Simulation summary

When gaseous Bi(NH2)3 is calculated with PBE0-D3(BJ), the distance from the central Bi to the ligand N atom is 2.132 Å, the partial charge on the central Bi from IAO population analysis is 1.13 e and the Bader charge of the central Bi atom is 1.44 e.